Simulation summary

compound  symmetry  case  method  remark  energy of formation [eV]
rhombohedral Co9Mg2Ca  #166  neutral Mg antisite on the Co site (site 2 of 3), 36-site supercell, all Δμ = 0 relative to the elemental phases  PET-OMat-S (machine-learned potential)  -  0.3
tetragonal MgCaSr14  #123  neutral Sr vacancy (site 5 of 5), 32-site supercell, all Δμ = 0 relative to the elemental phases  DFT-PBEsol  -  1.0
InGa3Al3Sb7  Imm2  neutral Al-on-Ga antisite (site 2 of 3), 28-atom cell, from the pure elements  DFT-r2SCAN  -  -0.1
rhombohedral Al2CuAg2  #166  neutral Cu interstitial, 35-site supercell, all Δμ = 0 relative to the elemental phases  DFT-PBEsol  doubtful: this method may have relaxed the cell to another structure than the given one  0.9